First-principles data

With HSE06, we obtain for ordered CuGaS0.5Te1.5 [P1] (P1 order with 50% unlike pairs) a V/N of 25.2 A^3/atom.

With LMBJ, we obtain for CdZnSe2 [Pmc21] a hole eff. mass (directional harmonic avg.) of 0.511 m_0.

Calculations on the mercury tin selenide HgSnSe [R3m] with MVS yield a CBM effective mass of 0.25 m_0.

Calculations on GaVO4 [I41/a] with r2SCAN (remark: doubtful: a label or description may not fit the structure that was computed) yield a V/N of 11.9 A^3/atom.